Sr2Ir3Au (R-3m) was studied in PET-OMat-S (machine-learned potential), where its bulk modulus equals 124 GPa.
Within PBEsol, MoFeCoSi (F-43m) is found to have a lowest optical phonon at the zone centre (negative if imaginary) of 226.5 cm⁻¹.
Within Hartree-Fock, Cu2AlGaCl8 (C2) (remark: doubtful: it relaxed to a cell whose proportions differ from the given one's by over 8%) is found to have a bulk modulus of 3 GPa.
Cu6Ga2N (Fm-3m) was studied in r2SCAN-L, where its volume equals 12.3 Å³/atom.
Within B1WC, HfOS (P4/nmm) is found to have a calculated band gap of 1.98 eV.
Within optB88-vdW, CuGaSe2 (P3m1) (using the CuInSe2 cell parameters) (remark: doubtful) is found to have a mean Fermi velocity of 2.468 10⁵ m/s.
K3AgAu2Cl6 (C2/m) was studied in PBEsol (remark: doubtful), where its hole mass (harmonic mean over directions) equals 2.541 m_e.
Within HSE06, Pb2ZrTiO6 (Cm) (remark: without LO-TO splitting) is found to have a highest zone-center phonon of 728 cm-1.
La2RuSe (P4/mmm) was studied in HSE06 (remark: doubtful), where its mean Fermi velocity equals 3.337 10⁵ m/s.
Within AM05, Al2Si2SO5 (Cm) (remark: doubtful) is found to have a hole mass (harmonic mean over directions) of 2.040 m_e.
Within HSE06+BSE, RbCa2Cl5 (Immm) (under 3 GPa pressure) is found to have a binding energy of the lowest direct exciton of 0.907 eV, an energy of the lowest bright exciton of 5.591 eV and a refractive index at 589 nm with excitons of 1.854.
Within r2SCAN, Cu2ZnSiSSe3 (Cm) (under biaxial strain of +1.6% in the (001) plane) is found to have a calculated band gap of 0.89 eV.
AgNaSn2Br6 (R3) was studied in PBEsol, where its elastic constant C13 equals 18.80 GPa, its elastic constant C33 equals 26.65 GPa, its elastic constant C44 equals 5.80 GPa, its Poisson's ratio (Hill average) equals 0.414, its longitudinal speed of sound in a polycrystal equals 2.426 km/s and its transverse speed of sound in a polycrystal equals 0.927 km/s.
Within optB86b-vdW, Ga2Al2PAs3 (Amm2) is found to have a calculated smallest direct gap of 1.059 eV.
Within r2SCAN+D3(BJ), ZnNS3 (C2/m) is found to have a density of states within about 0.2 eV of the Fermi level of 0.159 states/eV per atom.
Nb4V3WAl4 (P2/m) was studied in N12, where its calculated band gap equals 0.00 eV.
Ba3SrZn2S6 (Cm) was studied in r2SCAN, where its volume equals 26.9 Å³/atom.
Within MACE-MPA-0 (machine-learned potential), Fe5Ir (C2/m) (remark: without LO-TO splitting) is found to have a highest zone-center phonon of 266 cm-1.
Zn2ScPd2 (C2/m) (using the Mg2ScPd2 cell parameters) was studied in PBEsol, where its lowest optical phonon at the zone centre (negative if imaginary) equals 44.18 cm⁻¹.
Within r2SCAN, Al6N4PAs (P3m1) is found to have a density of 3.310 g/cm³, a mean distance to the nearest neighbour of 1.986 Å, a lattice constant a of 3.355 Å and a lattice constant c of 16.66 Å.
Within MACE-MPA-0 (machine-learned potential), ZnHg5S2Te4 (P3m1) is found to have a bulk modulus of 38 GPa.
Within LDA, Y2AsN (P4/mmm) (under 2.5 GPa pressure) is found to have a volume of 18.4 Å³/atom.
Ti2Ni2GeSi (R3m) was studied in r2SCAN+rVV10, where its calculated band gap equals 0.80 eV.
Within WC, ScAgAlSn (Pmmm) (remark: doubtful: it includes the strain energy of another functional's geometry) is found to have a formation energy of -0.42 eV/atom.